CGeSi4 (Imm2) by GGA-PBEsol (remark: without LO-TO splitting) -> maximum zone-center phonon frequency (no LO-TO splitting) 577 cm⁻¹